Simulation summary

PBEsol predicts that Ni2PdTiSi4 in Pm, no. 6 (shear strain of +3.6% between the [001] and [010] directions) has a density of states within about 0.2 eV of the Fermi energy of 0.572 states/eV per atom, a strain-induced change in total energy of 2.614 meV per atom and a shear stress component of 1.665 GPa.
PBEsol gives Na3K2Br5 in I4/mmm, no. 139 (keeping the K2Na3Cl5 lattice) a min. optical phonon freq. at Γ (imag. as negative) of 23.35 1/cm, an average ε∞ of 2.994, a zero-frequency electronic refractive index (directional average) of 1.730 and an extraordinary minus ordinary refractive index of -0.007.
PBEsol gives a free-standing 2D crystal of MoNbSe3S a calculated band-gap energy of 0.00 eV.
PBEsol predicts that WVN2 in Imm2, no. 44 (-3% strain applied along the [100] axis) has a calculated band-gap energy of 0.00 eV.
PBE predicts that 3C-SiC ((111) plane strained biaxially by -1%) has a unit-cell parameter a of 4.352 Å, a ρ of 3.232 g cm⁻³, a ⟨dNN⟩ of 1.881 Å, a shortest C–neighbor distance in the first coordination shell of 1.881 Å, a maximum first-shell C–neighbour separation r_max of 1.893 Å and a relative change in the (111) interplanar spacing of 0.203 %. When unstrained SiC (zincblende, F-43m) is measured, the density is 3.17 g/cm³ (300 K). When unstrained SiC (β, F-43m) is measured, a = 4.358 Å.
LDA gives WP in I4_1md, no. 109 (remark: doubtful: differences from other cells or methods may come from unequal k-meshes, smearings or other settings) a polycrystalline shear modulus in the Voigt-Reuss-Hill approximation of 126.0 GPa, a Hill Young's modulus EH of 326.9 GPa, an elastic modulus C11 of 440.5 GPa, an elastic modulus C12 of 211.8 GPa, an elastic modulus C13 of 192.6 GPa and an elastic modulus C33 of 356.8 GPa.
PBEsol gives MgSiAs2 in R-3m (+1% biaxial strain in the (0001) plane) a density of states within about 0.2 eV of the Fermi energy of 0.433 states/eV per atom, an average electron speed at the Fermi level of 6.233 10⁵ m/s, a strain-induced change in total energy of 1.916 meV per atom and a half-trace of the in-plane stress tensor (compression negative) of 1.560 GPa.
LDA+U predicts that SnCuO2 in P4mm, no. 99 has an average electron speed at the Fermi level of 3.492 10⁵ m/s.
r2SCAN gives MnFePtNi5 in Immm (+2% uniaxial strain along [001]) a magnetic moment of 1.33 μ_B/atom.
r2SCAN predicts that RhRu2 in Cmcm, no. 63 ((100) plane strained biaxially by -2%) has a maximum first-shell Rh–neighbour separation r_max of 2.738 Å and a relative change in the (100) interplanar spacing of 1.492 %.
HSE06 predicts that a free-standing 2D crystal of Hf2S2SeTe (remark: doubtful: the step to a band edge, which was taken from another method's bands, may not hold here) has a calculated band-gap energy of 0.66 eV.
PBE predicts that Zr2SnTe6 in P-3m1, no. 164 has a density of states within about 0.2 eV of the Fermi energy of 0.349 states/eV per atom.